Computed values

the gas-phase dissociation Zr(OMe)3 → Zr(OMe)2 + OCH3 | PBE0-D3(BJ)//ωB97X-D3(BJ) (remark: not checked against measurements; a ground state's spin is unsure) | BDE(0 K): 5.03 eV
gas-phase dissociation ZnMe(OEt) → ZnMe + OEt | CCSD(T)//ωB97X-D3(BJ) (remark: not checked against measurements; a structure keeps a stray imaginary mode) | BDE(0 K): 3.93 eV
gas-phase bond fission of TaH₂F₂ yielding TaHF₂ + H | ωB97M-V//ωB97X-D3(BJ) (remark: not checked against measurements; a ground state's spin is unsure) | BDE(0 K): 3.09 eV
reaction Al(OAc)(g) → Al(g) + OAc(g) | ωB97M-V//ωB97X-D3(BJ) (remark: not checked against measurements) | BDE(0 K): 5.51 eV
gas-phase dissociation SiMe(OSiH3) → Si(OSiH3) + CH3 | ωB97M-V//ωB97X-D3(BJ) (remark: not checked against measurements) | BDE(0 K): 3.23 eV
gas-phase bond fission of InClBr yielding InCl + Br | ωB97M-V//ωB97X-D3(BJ) (remark: not checked against measurements) | BDE(0 K): 1.32 eV
gas-phase dissociation MeSH → SMe + H, parent molecule: methanethiol | PBE0-D3(BJ)//ωB97X-D3(BJ) (remark: not checked against measurements) | BDE(0 K): 3.54 eV
gas-phase dissociation InMeI2 → InMeI + I | ωB97M-V//ωB97X-D3(BJ) (remark: not checked against measurements) | BDE(0 K): 2.78 eV